{"formula": "Al12CuCo4", "sg": "C2/m", "xc": "DFT (r2SCAN)", "Co–Al nearest-neighbor distance [Å]": 2.26, "Cu–Al nearest-neighbor distance [Å]": 2.38}
{"formula": "UAl2O6", "sg": "C2/m", "xc": "DFT (r2SCAN)", "Al–O nearest-neighbor distance [Å]": 1.85, "U–O nearest-neighbor distance [Å]": 2.02}
{"formula": "ScMgNi2", "sg": "Fm-3m", "xc": "DFT (r2SCAN)", "Mg–Ni nearest-neighbor distance [Å]": 2.67, "Sc–Ni nearest-neighbor distance [Å]": 2.67}
{"formula": "Sn3La10Sb3", "sg": "P-62m", "xc": "DFT (r2SCAN)", "La–Sb nearest-neighbor distance [Å]": 3.25, "La–Sn nearest-neighbor distance [Å]": 3.27, "minimum La–La interatomic distance [Å]": 3.37}
{"formula": "UIn2NaBr8", "sg": "P2/m", "xc": "r2SCAN+rVV10", "In–Br nearest-neighbor distance [Å]": 2.82, "U–Br nearest-neighbor distance [Å]": 2.85, "Na–Br nearest-neighbor distance [Å]": 2.92}
{"formula": "CdCuCl4", "sg": "C2/c", "xc": "r2SCAN+rVV10", "Cu–Cl nearest-neighbor distance [Å]": 2.28, "Cd–Cl nearest-neighbor distance [Å]": 2.56}
{"formula": "Y4SbAs3", "sg": "Cmmm", "xc": "r2SCAN+rVV10", "Y–As nearest-neighbor distance [Å]": 2.89, "Y–Sb nearest-neighbor distance [Å]": 3.01}
{"formula": "Cu2Tl2RbBr7", "sg": "R32", "xc": "r2SCAN+rVV10", "Cu–Br nearest-neighbor distance [Å]": 2.35, "Tl–Br nearest-neighbor distance [Å]": 3.17, "Rb–Br nearest-neighbor distance [Å]": 3.38}
{"formula": "YTbNa2Se4", "sg": "P2/m", "xc": "r2SCAN+rVV10", "Y–Se nearest-neighbor distance [Å]": 2.86, "Tb–Se nearest-neighbor distance [Å]": 2.87, "Na–Se nearest-neighbor distance [Å]": 3.00}
{"formula": "Ba3Si2As4", "sg": "C2/c", "xc": "r2SCAN+rVV10", "Si–As nearest-neighbor distance [Å]": 2.29, "Ba–As nearest-neighbor distance [Å]": 3.22}
{"formula": "Ba6AgAs", "sg": "P-31c", "xc": "DFT (r2SCAN)", "Ba–As nearest-neighbor distance [Å]": 3.25, "Ba–Ag nearest-neighbor distance [Å]": 3.39}
{"formula": "V3Ca5O12", "sg": "Pnma", "xc": "r2SCAN+U", "V–O nearest-neighbor distance [Å]": 1.69, "Ca–O nearest-neighbor distance [Å]": 2.28}